Calculated properties

magnesium monoxide (Fm-3m, cubic), pair made of sodium replacing magnesium and sodium replacing magnesium, charge 0, spin 1, about D2h symmetry, nucleus: Mg with 6 O at 2.07 to 2.20 Å, 4.5 Å from the atom with the most spin, mean of 4 alike
functional: r²SCAN on HSE06 geometries
remark: HSE06, which gave the structure, may spread the hole too far
quadrupole coupling eQVzz/h of ²⁵Mg: 3.28 MHz
net spin on the atom (in its Voronoi cell): 0.001 electrons